Calculated properties

[HISS] α-Al2O3 (R-3c), Si on Al's site next to interstitial H, net spin 1 μB at charge +1 and 0 μB at charge 0, in a metastable form at charge 0 (remark: one charge is never the lowest (negative U); such values missed their lab check): Franck–Condon shift d_FC in charge state +1, from the geometry of charge state 0 = 2.70 eV, Huang–Rhys S of the final charge state +1 after a vertical transition at the geometry of charge state 0 = 47, effective phonon energy ħΩ in charge state +1, along the +1/0 configuration coordinate = 54 meV, Franck–Condon shift d_FC in charge state 0, from the geometry of charge state +1 = 2.61 eV, Huang–Rhys S of the final charge state 0 after a vertical transition at the geometry of charge state +1 = 44, effective phonon energy ħΩ in charge state 0, along the +1/0 configuration coordinate = 54 meV
[DFT-r2SCAN] diamond cubic Si (Fd-3m), point defect C_{i}, total spin moment of 1 μB in the +1 charge state and 0 μB in the 0 charge state (remark: such values missed their lab check): Franck–Condon shift d_FC in charge state +1, from the geometry of charge state 0 = 0.08 eV, Huang–Rhys S of the final charge state +1 after a vertical transition at the geometry of charge state 0 = 2.6, effective phonon energy ħΩ in charge state +1, along the +1/0 configuration coordinate = 32 meV, Franck–Condon shift d_FC in charge state 0, from the geometry of charge state +1 = 0.09 eV, Huang–Rhys S of the final charge state 0 after a vertical transition at the geometry of charge state +1 = 2.6, effective phonon energy ħΩ in charge state 0, along the +1/0 configuration coordinate = 34 meV
[DFT-HSE06] monoclinic HfO2 (P21/c), La on Hf's site next to Zr on Hf's site, net spin 1 μB at charge 0 and 0 μB at charge -1 (remark: from an extrapolated curve; such values missed their lab check): Franck–Condon shift d_FC in charge state 0, from the geometry of charge state -1 = 1.08 eV, Huang–Rhys S of the final charge state 0 after a vertical transition at the geometry of charge state -1 = 34
[HISS] 4H-SiC (P63mc), B_{C}–Mg_{Si}, on the hexagonal site of Si and the quasi-cubic site of C, magnetic moment 2 μB at charge +1 and 1 μB at charge 0, metastable configuration at charge +1 (remark: one charge is never the lowest (negative U); such values missed their lab check): Franck–Condon shift d_FC in charge state +1, from the geometry of charge state 0 = 0.36 eV, Huang–Rhys S of the final charge state +1 after a vertical transition at the geometry of charge state 0 = 5.9, effective phonon energy ħΩ in charge state +1, along the +1/0 configuration coordinate = 53 meV, Franck–Condon shift d_FC in charge state 0, from the geometry of charge state +1 = 0.44 eV, Huang–Rhys S of the final charge state 0 after a vertical transition at the geometry of charge state +1 = 6.3, effective phonon energy ħΩ in charge state 0, along the +1/0 configuration coordinate = 63 meV
[DFT-HSE06] hexagonal La2O3 (P-3m1), point defect N_{O}, total spin moment of 1 μB in the 0 charge state and 0 μB in the -1 charge state (remark: such values missed their lab check): Franck–Condon shift d_FC in charge state 0, from the geometry of charge state -1 = 0.87 eV, Huang–Rhys S of the final charge state 0 after a vertical transition at the geometry of charge state -1 = 28, effective phonon energy ħΩ in charge state 0, along the 0/-1 configuration coordinate = 24 meV, Franck–Condon shift d_FC in charge state -1, from the geometry of charge state 0 = 0.89 eV, Huang–Rhys S of the final charge state -1 after a vertical transition at the geometry of charge state 0 = 29, effective phonon energy ħΩ in charge state -1, along the 0/-1 configuration coordinate = 24 meV
[DFT-HSE06] zincblende ZnSe, point defect P_{Se}, total spin moment of 0 μB in the +1 charge state and 1 μB in the 0 charge state (remark: from an extrapolated curve; such values missed their lab check): Franck–Condon shift d_FC in charge state +1, from the geometry of charge state 0 = 0.75 eV
[DFT-r2SCAN] HfZrO4 (Pc), vacancy of O next to a vacancy of O, on the O site with 2 Hf + 2 Zr neighbours at a mean 2.19 Å and the O site with 2 Hf + 2 Zr neighbours at a mean 2.19 Å, net spin 0 μB at charge 0 and 1 μB at charge -1, in a metastable form at charge 0 (remark: one charge is never the lowest (negative U); from an extrapolated curve; such values missed their lab check): Franck–Condon shift d_FC in charge state -1, from the geometry of charge state 0 = 0.60 eV, Huang–Rhys S of the final charge state -1 after a vertical transition at the geometry of charge state 0 = 15
[HISS] α-quartz SiO2, Ge_{Si}–H_{i}, total spin moment of 1 μB in the 0 charge state and 0 μB in the -1 charge state (remark: it has rearranged away from the named sites; one charge is never the lowest (negative U); such values missed their lab check): Franck–Condon shift d_FC in charge state 0, from the geometry of charge state -1 = 1.70 eV, Huang–Rhys S of the final charge state 0 after a vertical transition at the geometry of charge state -1 = 46, effective phonon energy ħΩ in charge state 0, along the 0/-1 configuration coordinate = 32 meV, Franck–Condon shift d_FC in charge state -1, from the geometry of charge state 0 = 1.99 eV, Huang–Rhys S of the final charge state -1 after a vertical transition at the geometry of charge state 0 = 52, effective phonon energy ħΩ in charge state -1, along the 0/-1 configuration coordinate = 34 meV
[HISS] ZrSiO4 (I41/amd), vacancy of O, net spin 1 μB at charge +1 and 0 μB at charge 0 (remark: one charge is never the lowest (negative U); such values missed their lab check): Franck–Condon shift d_FC in charge state +1, from the geometry of charge state 0 = 1.50 eV, Huang–Rhys S of the final charge state +1 after a vertical transition at the geometry of charge state 0 = 35, effective phonon energy ħΩ in charge state +1, along the +1/0 configuration coordinate = 38 meV, Franck–Condon shift d_FC in charge state 0, from the geometry of charge state +1 = 1.46 eV, Huang–Rhys S of the final charge state 0 after a vertical transition at the geometry of charge state +1 = 32, effective phonon energy ħΩ in charge state 0, along the +1/0 configuration coordinate = 40 meV
[HISS] monoclinic Ga2O3, Ca_{Ga}–V_{Ga}, 4-fold O-coordinated Ga site (mean distance 1.84 Å) and 6-fold O-coordinated Ga site (mean distance 2.00 Å), total magnetic moment 1 μB for q = +1 and 2 μB for q = 0 (remark: the same atoms are lower as another defect; the spin is unsure; may be a broken-symmetry spin state; such values missed their lab check): Franck–Condon shift d_FC in charge state +1, from the geometry of charge state 0 = 1.44 eV, Huang–Rhys S of the final charge state +1 after a vertical transition at the geometry of charge state 0 = 36, effective phonon energy ħΩ in charge state +1, along the +1/0 configuration coordinate = 35 meV, Franck–Condon shift d_FC in charge state 0, from the geometry of charge state +1 = 1.49 eV, Huang–Rhys S of the final charge state 0 after a vertical transition at the geometry of charge state +1 = 35, effective phonon energy ħΩ in charge state 0, along the +1/0 configuration coordinate = 39 meV
[HISS] C (Fd-3m), Pt on C's site, net spin 0 μB at charge +2 and 1 μB at charge +1 (remark: such values missed their lab check): Franck–Condon shift d_FC in charge state +2, from the geometry of charge state +1 = 0.30 eV, Huang–Rhys S of the final charge state +2 after a vertical transition at the geometry of charge state +1 = 9.9, effective phonon energy ħΩ in charge state +2, along the +2/+1 configuration coordinate = 31 meV, Franck–Condon shift d_FC in charge state +1, from the geometry of charge state +2 = 0.30 eV, Huang–Rhys S of the final charge state +1 after a vertical transition at the geometry of charge state +2 = 10, effective phonon energy ħΩ in charge state +1, along the +2/+1 configuration coordinate = 30 meV
[HISS] α-Ge, P_{Ge}–V_{Ge}, total spin moment of 0 μB in the -1 charge state and 1 μB in the -2 charge state (remark: the spin is unsure; such values missed their lab check): Franck–Condon shift d_FC in charge state -1, from the geometry of charge state -2 = 0.10 eV, Huang–Rhys S of the final charge state -1 after a vertical transition at the geometry of charge state -2 = 9.5, effective phonon energy ħΩ in charge state -1, along the -1/-2 configuration coordinate = 10 meV, Franck–Condon shift d_FC in charge state -2, from the geometry of charge state -1 = 0.12 eV, Huang–Rhys S of the final charge state -2 after a vertical transition at the geometry of charge state -1 = 12, effective phonon energy ħΩ in charge state -2, along the -1/-2 configuration coordinate = 11 meV
[HISS] rutile TiO2, point defect Au_{Ti}, total spin moment of 0 μB in the +1 charge state and 1 μB in the 0 charge state (remark: one charge is never the lowest (negative U); depends on the cell's size; a lower state was found; such values missed their lab check): Franck–Condon shift d_FC in charge state +1, from the geometry of charge state 0 = 1.22 eV, Huang–Rhys S of the final charge state +1 after a vertical transition at the geometry of charge state 0 = 17, effective phonon energy ħΩ in charge state +1, along the +1/0 configuration coordinate = 66 meV, Franck–Condon shift d_FC in charge state 0, from the geometry of charge state +1 = 1.23 eV, Huang–Rhys S of the final charge state 0 after a vertical transition at the geometry of charge state +1 = 18, effective phonon energy ħΩ in charge state 0, along the +1/0 configuration coordinate = 64 meV
[DFT-HSE06] monoclinic ZrO2 (P21/c), Tc on Zr's site, net spin 2 μB at charge -3 and 1 μB at charge -4, in a metastable form at charge -3 (remark: one charge is never the lowest (negative U); such values missed their lab check): Franck–Condon shift d_FC in charge state -3, from the geometry of charge state -4 = 1.51 eV, Franck–Condon shift d_FC in charge state -4, from the geometry of charge state -3 = 0.82 eV
[DFT-HSE06] beta-Si3N4 (P63/m), Al on Si's site next to C on Si's site, net spin 1 μB at charge -2 and 0 μB at charge -3 (remark: the pair isn't bound at some charges; such values missed their lab check): Franck–Condon shift d_FC in charge state -2, from the geometry of charge state -3 = 1.88 eV, Huang–Rhys S of the final charge state -2 after a vertical transition at the geometry of charge state -3 = 37, effective phonon energy ħΩ in charge state -2, along the -2/-3 configuration coordinate = 47 meV, Franck–Condon shift d_FC in charge state -3, from the geometry of charge state -2 = 1.77 eV, Huang–Rhys S of the final charge state -3 after a vertical transition at the geometry of charge state -2 = 21, effective phonon energy ħΩ in charge state -3, along the -2/-3 configuration coordinate = 81 meV